Simulation summary

Calculations on the reaction O-BH2* + H2O → O-BH(OH)* + H2 (co-reactant's ligand exchange; following O-H* + BH3 → O-BH2* + H2; the grafted B is bonded to one O of the surface) on α-cristobalite SiO2(101) at a hydroxyl coverage of 4.9 nm⁻² (one OH per silanol Si) (simulation cell of area 1.63 nm²) with HSE06-D3(BJ)//r2SCAN+rVV10 yield a position of the reacted slab's lowest empty electronic state relative to E_vac after release of any product gas of -1.02 eV. With HSE06-D3(BJ)//r2SCAN+rVV10, we obtain for the reaction N-SiH2(NEt2)* + N2H4 → N-SiH2(NHNH2)* + HNEt2 (co-reactant's ligand exchange; following N-H* + SiH2(NEt2)2 → N-SiH2(NEt2)* + HNEt2; the grafted Si is bonded to one NH of the surface) on β-Si3N4(0001) with respective NH2 and NH surface densities of 6.0 and 6.0 nm⁻² (simulation cell of area 1.50 nm²) a position of the reacted slab's lowest empty electronic state relative to E_vac after release of any product gas of -0.83 eV. With HSE06-D3(BJ)//r2SCAN+rVV10, we obtain for the etch step (*Ge)2(*GeH)Ge(OH) + H2O(g) + NH3(g) → (*Ge)(*GeH)Ge(OH)2 + *GeH + NH3(g) (H2O breaking the Ge-Ge back bond, with NH3 as the proton's relay) on (100) germanium with a 2×1 dimer reconstruction and every dimer atom singly H-terminated (in-plane cell area of 1.28 nm²) (remark: its k-points omit Γ, so the gap may be too wide) a position of the slab's lowest empty electronic level after the step and loss of any gaseous product (vacuum level set to zero) of -3.52 eV.